Simulation summary

We ran DFT (PBEsol) on Ta2NbSbO10 (space group Pm) (remark: doubtful: the cell and its end members may not have kept one structure) and found that its formation energy referenced to the Pmc21 phases of TaNbO5 and TaSbO5 is 62.09 meV/atom.